Simulation summary

At the r²SCAN+rVV10 level, tetragonal NaLa2Sb2TeSeI (space group P4/nmm, #129) shows a net magnetic moment μ of 0.00 μ_B/atom.